DFT results

O2(ads) → 2 O(ads) on Rh(211) with 16.9 preadsorbed O atoms per nm², in-plane cell area 1.07 nm² by rev-vdW-DF2 (remark: this method missed its lab check on clean surfaces' barriers; the surface itself rearranges; the layer rearranges into a higher form than its reference, and a lower one may exist; the layer has a lower arrangement that the search missed; may include a further rebuilding of the surface; the layer is metastable) -> activation energy from the adsorbed reactant 0.48 eV
amorphous indium gallium zinc oxide with an atomic ratio of In:Ga:Zn = 3:1:2, O atom (bonded to 1 Ga and 3 Zn; 2.96 Å from the defect) at an O vacancy holding two H (charge +2; as one H on metal and a hydroxyl; the missing O was bonded to 2 In and 1 Ga; nearest metals Ga at 1.8 Å, In at 2.2 Å, In at 2.4 Å, Ga at 3.4 Å and Zn at 3.5 Å) by DFT (r2SCAN) (remark: such values missed their lab check; a learned potential made the glass) -> ¹⁷O quadrupole coupling constant (C_Q) 0.72 MHz, η (EFG) 0.43
the Σ85 (13 1 0)[001] symmetric tilt grain boundary in bcc Mo by DFT (r2SCAN) -> nearest-neighbour Mo–Mo spacing (minimum) 2.55 Å
polar orthorhombic (Pca21) HfO2 with Mg on 3.12% of the cation sites and compensating vacancies on 1.56% of the O sites, single-domain (111) epitaxial film at +1% in-plane biaxial strain, single Hf31MgO63 SQS, 1 ∥ long axis, 3 ∥ polarization defined relative to the fluorite phase by r2SCAN+rVV10 -> e33 (clamped-ion) 0.58 C/m², internal-strain term of e33 -1.79 C/m², clamped-ion C33 438 GPa